DFT results

Within r2SCAN+rVV10, a surface C atom (bonded to 3 H and Si; 0.7 Å below the surface's top heavy atom; one of 6 alike) of amorphous SiO2 with 4.1 Si-CH3 groups/nm² (remark: one small patch, and a learned potential made the glass) is found to have a r(C-H) of 1.09 Å and a r(C-Si) of 1.85 Å.